First-principles data

According to HSE06, Cu<sub>2</sub>EuSn<sub>2</sub> in C2/m, monoclinic has a theoretical electronic band gap of 0.00 eV. At the HSEsol level, Ag<sub>2</sub>LuY<sub>3</sub> in P4/mmm, tetragonal shows a theoretical electronic band gap of 0.00 eV. According to GW (G0W0 from HSE06), Li3AgCl4 in R3m (-1% biaxial strain in the (0001) plane) has a theoretical electronic band gap of 5.54 eV. According to GW (G0W0 from HSE06), chalcopyrite CuGaS<sub>2</sub> has a theoretical electronic band gap of 2.12 eV. In the lab, CuGaS2 (I-42d) shows a band gap of 2.5 eV (chalcopyrite, 298 K, direct).